MgZr2SnO6 [P21/c]; r2SCAN+rVV10; formation energy from the elements -3.11 eV/atom
F₆NbY [C2/m]; DFT (r2SCAN); formation energy from the elements -3.69 eV/atom
Hf₄MnSb₂ [I4/mcm]; DFT (r2SCAN); formation energy from the elements -0.47 eV/atom
GdIn₃O₆ [Ibca]; DFT (r2SCAN); formation energy from the elements -2.28 eV/atom
O₅SiSnZn [P2₁/c]; r2SCAN+rVV10; formation energy from the elements -2.25 eV/atom
Ca₂GeP₄Pt [P-1]; DFT (r2SCAN); formation energy from the elements -0.89 eV/atom
NiTeSe5 [P1]; r2SCAN+rVV10; formation energy from the elements -0.10 eV/atom
BaMoO₆Sn [Pna2₁]; DFT (r2SCAN); formation energy from the elements -2.31 eV/atom
FeMoSi2N4F2 [Cm]; r2SCAN+rVV10; formation energy from the elements -1.47 eV/atom
O₃Se₂Te₂ [P1]; r2SCAN+rVV10; formation energy from the elements -0.69 eV/atom
Ru34AlO2 [P-3m1]; DFT (r2SCAN); formation energy from the elements -0.22 eV/atom
Cl₂Cr [P2₁/c]; r2SCAN+rVV10; formation energy from the elements -1.41 eV/atom [experiment: Cl2Cr (Pnnm): formation enthalpy = -395 kJ/mol (standard enthalpy)]
Al₂N₆W₃ [Cm]; DFT (r2SCAN); formation energy from the elements -0.95 eV/atom
MgO₆SSr₂ [P2₁]; DFT (r2SCAN); formation energy from the elements -2.50 eV/atom
AgO₃Sb [C2/m]; r2SCANh; formation energy from the elements -1.14 eV/atom
Mo₂SiZr₂ [C2/m]; DFT (r2SCAN); formation energy from the elements -0.38 eV/atom
Bi₂Te₅W [P1]; r2SCAN+rVV10; formation energy from the elements -0.17 eV/atom
Ba4Lu2O4(O2)3 [C2/m]; DFT (r2SCAN); formation energy from the elements -2.58 eV/atom
BaCr₂Te₄ [Pmmn]; DFT (r2SCAN); formation energy from the elements -0.91 eV/atom
Br₇CrIn [P-1]; r2SCAN+U+rVV10; formation energy from the elements -0.81 eV/atom
Mg₅Si [P2₁/m]; DFT (r2SCAN); formation energy from the elements 0.05 eV/atom
B₄CoTa₃ [Amm2]; DFT (r2SCAN); formation energy from the elements -0.71 eV/atom
C₂₁N [P-1], treated as non-magnetic; r2SCAN+rVV10; formation energy from the elements 0.04 eV/atom
BaMo2O6 [C2/m]; DFT (r2SCAN); formation energy from the elements -2.46 eV/atom
Fe₂₁N₆Pd₇ [R-3]; DFT (r2SCAN); formation energy from the elements -0.13 eV/atom
La₂Ni₅Sc₃ [Cmcm]; DFT (r2SCAN); formation energy from the elements -0.34 eV/atom
C₄SbZr₅ [Pmma], treated as non-magnetic; DFT (r2SCAN); formation energy from the elements -0.83 eV/atom
Li₃O [R-3]; DFT (r2SCAN); formation energy from the elements -1.39 eV/atom
AlGa₃Ge₄Li₄ [P-4m2]; DFT-PBEsol; formation energy from the elements -0.29 eV/atom
GaP₄Si₂Zn [P2₁/m]; r2SCAN+rVV10; formation energy from the elements -0.29 eV/atom
MgSb₂Sn₂ [Cmc2₁]; r2SCAN+rVV10; formation energy from the elements -0.03 eV/atom
Co₃F₁₂Ni [C2/c]; r2SCAN+U; formation energy from the elements -2.05 eV/atom